DFT results

TaTiNb5Pd (Immm) / DFT-r2SCAN / density of states within about 0.4 eV of the Fermi energy: 1.213 states/eV per atom / energy of mixing ΔE_mix (reference states: Ta2Nb5Pd and Ti2Nb5Pd, both in space group I4/mmm): 0.619 meV per atom
Hf3Zr3MnSn2 (P31m), neutral Mn on the Zr site (MnZr), supercell size: 27 atoms / HISS / density of states within about 0.4 eV of the Fermi energy: 0.533 states/eV per atom / spin polarization P close to the Fermi level: 8.64 % / net spin magnetisation per cell: 10.28 μB / largest local magnetic moment (spin contribution): 4.397 μB
Pd15SeTe16 (P-3m1) / DFT-r2SCAN / density of states within about 0.4 eV of the Fermi energy: 0.521 states/eV per atom
ZrRh3Ge2 (P63/mmc), Si substituting for Ge, 1 in 12 / DFT-r2SCAN / density of states within about 0.4 eV of the Fermi energy: 0.319 states/eV per atom
Fe5W3B8 (C2) / OFR2 / density of states within about 0.4 eV of the Fermi energy: 0.523 states/eV per atom / spin polarization P close to the Fermi level: -17.59 % / largest local magnetic moment (spin contribution): 1.914 μB
BaO2F (R3m), P dopant on an O site (PO) (4-fold site), 1-in-16 replacement / DFT-r2SCAN / density of states within about 0.4 eV of the Fermi energy: 0.753 states/eV per atom
Ti6Ga2N (P4/mmm), neutral Ga-site vacancy (VGa), supercell size: 36 atoms / DFT-PBEsol / density of states within about 0.4 eV of the Fermi energy: 1.023 states/eV per atom
LaZnGa3 (P-1) / r²SCAN+SOC / density of states within about 0.4 eV of the Fermi energy: 0.298 states/eV per atom
RuNi3Si8 (Fmmm), In dopant on a Si site (InSi), 1-in-16 replacement / DFT-PBEsol / density of states within about 0.4 eV of the Fermi energy: 0.266 states/eV per atom
Ta2WCo9 (P4/mmm), neutral Ta-site vacancy (VTa), supercell size: 48 atoms / r²SCAN+rVV10 (remark: doubtful: the cells may be in different spin or electronic states, so their differences needn't come from the stated change) / density of states within about 0.4 eV of the Fermi energy: 0.596 states/eV per atom / net spin magnetisation per cell: 23.11 μB
GeSi4C (Imm2), neutral C on the Si site (CSi) (next to 1 C), supercell size: 30 atoms / GFN1-xTB (tight binding) / density of states within about 0.4 eV of the Fermi energy: 0.073 states/eV per atom
Sc2AuAg3 (P4mm), Mg dopant on a Sc site (MgSc) (next to 9 Ag and 1 Au), 1-in-8 replacement / DFT-r2SCAN / density of states within about 0.4 eV of the Fermi energy: 0.408 states/eV per atom
Ru3OsP2O10 (C2/m) / DFT-r2SCAN / density of states within about 0.4 eV of the Fermi energy: 0.170 states/eV per atom / energy of mixing ΔE_mix (reference states: Os2PO5 and Ru2PO5, both in space group I41/amd): -3.737 meV per atom
BaRh2GaAs (I4mm), Bi dopant on an As site (BiAs), 1-in-5 replacement / optPBE-vdW / density of states within about 0.4 eV of the Fermi energy: 0.386 states/eV per atom
YLu3As2SbBi (Pm) / BEEF-vdW / density of states within about 0.4 eV of the Fermi energy: 0.174 states/eV per atom
AlB2-type hafnium diboride (P6/mmm), Nb dopant on a Hf site (NbHf), 1-in-8 replacement / rev-vdW-DF2 / density of states within about 0.4 eV of the Fermi energy: 0.143 states/eV per atom
Sr2CaInN (P4/mmm), La dopant on a Sr site (LaSr), 1-in-16 replacement / DFT-HSE06 / density of states within about 0.4 eV of the Fermi energy: 0.633 states/eV per atom
D88 pentatitanium trisilicide, Rh dopant on a Ti site (RhTi) (8-fold site), 1-in-20 replacement / r²SCAN+SOC / density of states within about 0.4 eV of the Fermi energy: 0.674 states/eV per atom
Pd5S2 (P-1), Cu substituting for Pd (10-fold site), 1 in 20 / DFT-r2SCAN (remark: doubtful: the average over energy may be far from the value at the Fermi level itself, and can even change the other way) / density of states within about 0.4 eV of the Fermi energy: 0.544 states/eV per atom
Pt6PdSn (P4/mmm), neutral Pd-site vacancy (VPd), supercell size: 32 atoms / OFR2 / density of states within about 0.4 eV of the Fermi energy: 0.992 states/eV per atom
BaTiRhP2 (I-4m2) / DFT-PBEsol / density of states within about 0.4 eV of the Fermi energy: 0.475 states/eV per atom
SrCuGe (P63/mmc) / r²SCAN+SOC / density of states within about 0.4 eV of the Fermi energy: 0.638 states/eV per atom
La7Ir3 (P63mc) / HSEsol / density of states within about 0.4 eV of the Fermi energy: 0.874 states/eV per atom
YCu6O8 (Fm-3m) / DFT-r2SCAN / density of states within about 0.4 eV of the Fermi energy: 0.431 states/eV per atom
BaMnGa2Ge (P2/m), Cd dopant on a Ga site (CdGa), 1-in-12 replacement / DFT-HSE06 / density of states within about 0.4 eV of the Fermi energy: 0.278 states/eV per atom
Pt2PdAl (P4/mbm) / DFT-PBEsol / density of states within about 0.4 eV of the Fermi energy: 0.625 states/eV per atom
Ni6In2SnSb (P-6m2) / DFT-PBEsol / density of states within about 0.4 eV of the Fermi energy: 0.636 states/eV per atom
Ca3AuIn3Ge2 (P31m) / DFT-HSE06 / density of states within about 0.4 eV of the Fermi energy: 0.168 states/eV per atom
Zr2PS2 (R-3m), C dopant on a S site (CS), 1-in-14 replacement / HISS / density of states within about 0.4 eV of the Fermi energy: 0.188 states/eV per atom
Mo3VS4Se4 (Imm2) / DFT-r2SCAN / density of states within about 0.4 eV of the Fermi energy: 0.292 states/eV per atom
UWC2 (Pnma) / SCAN+rVV10 / density of states within about 0.4 eV of the Fermi energy: 0.914 states/eV per atom
PS2 (P-3m1) / PBEsol+D3(BJ) / density of states within about 0.4 eV of the Fermi energy: 0.317 states/eV per atom